| Formula | Symmetry | System | Method | Remark | Result |
|---|---|---|---|---|---|
| KZrVF7 | Pnna, orthorhombic | - | r2SCAN+U | without scattering by spins | a-axis lattice thermal conductivity κ_lat at 300 K (r2SCAN+U, phonon BTE) 1.15 W m⁻¹ K⁻¹; κ_lat,b (300 K, BTE, r²SCAN+U) 1.24 W m⁻¹ K⁻¹; κL along c at 300 K (r2SCAN+U, phonon BTE) 0.95 W m⁻¹ K⁻¹; largest eigenvalue of κ_lat (r2SCAN+U, phonon BTE, T = 300 K) 1.24 W m⁻¹ K⁻¹; average lattice thermal conductivity of the isotopically pure crystal at 300 K (BTE, r2SCAN+U) 1.12 W m⁻¹ K⁻¹ |
| Ba3Y4O9 | R32, rhombohedral | - | r²SCAN | - | modulus of rigidity (G) 50 GPa; modulus of elasticity 131 GPa |
| Ca3TmRh8 (01-12) surface | R3m, rhombohedral | - | r²SCAN | - | γ_surf 1.65 J/m² |
| Ca2Ti3O8 | C2/m | - | Boltzmann equation in r2SCAN | - | proportion of κL due to wave-like phonon tunnelling at 300 K (Boltzmann equation, r2SCAN) 25.93 %; ratio of largest to smallest principal lattice thermal conductivity at 300 K from the phonon Boltzmann equation at the r²SCAN level 1.20; κ_lat along the lowest-conductivity axis (T = 300 K, BTE, r²SCAN) 2.77 W m⁻¹ K⁻¹; mean phonon Γ/ω (r2SCAN, 300 K) 7.1 %; average κL at 300 K (BTE, r2SCAN) 3.06 W m⁻¹ K⁻¹ |
| AlSiSe3 | R-3, rhombohedral | temperature: 300, grain: 20 | Boltzmann equation in the hybrid HSE06+D3 | relaxed again to a c axis 7% shorter than its try's | orientationally averaged κph at T = 300 K from the BTE with HSE06 force constants 10.28 W m⁻¹ K⁻¹; lattice thermal conductivity along the least conductive direction at 300 K (BTE, HSE06) 2.44 W m⁻¹ K⁻¹; anisotropy factor κ_lat(max)/κ_lat(min) at T = 300 K from the BTE with the HSE06 hybrid functional 5.83; mean relative phonon linewidth at 300 K (BTE, HSE06) 1.33 %; relative weight of the Wigner coherence term in κ_lat at 300 K (BTE with the HSE06 hybrid functional) 1.72 %; HSE06 mean lattice thermal conductivity κ_lat at 300 K including boundary scattering in 20 nm grains 3.21 W m⁻¹ K⁻¹ |
| CdBe4Te5 | I-4, tetragonal | temperature: 300 | Boltzmann equation in r2SCAN | - | average κL at 300 K (BTE, r2SCAN) 11.60 W m⁻¹ K⁻¹; lowest directional κL at 300 K (r2SCAN) 11.26 W m⁻¹ K⁻¹; κph anisotropy (most conductive over least conductive direction) at T = 300 K in r2SCAN 1.04; mean phonon Γ/ω (r2SCAN, 300 K) 0.6 %; proportion of κL due to wave-like phonon tunnelling at 300 K (Boltzmann equation, r2SCAN) 0.72 % |
| Ga2GeS | I-42d, tetragonal | temperature: 900, bands: hse06, carriers: electrons, doping: 19 | phonons at Γ and the response to a field (r2SCAN) | - | static dielectric constant used in AMSET 15.3; effective polar optical phonon energy 36 meV |
| ScInTe3 | Cmc21, orthorhombic | - | G0W0 with spin-orbit coupling | - | theoretical band gap 1.35 eV |